Calculations on the band of the antisymmetric B-O stretch of OH bonded to B (one mode per cell) at the reacting site before the step B-O-H* + HfCl4 → B-O-HfCl3* + HCl (earlier: BCl3 binds at O-H and loses Cl as HCl, then H2O replaces the grafted group's Cl with OH, releasing HCl (twice)) on OH-terminated α-cristobalite SiO2(101) with 4.9 single Si-OH groups per nm² (A_cell = 1.6 nm²) with DFT (PBEsol) (remark: not checked against measurements) yield an IR intensity per cell with the field normal to the surface of 11 km/mol.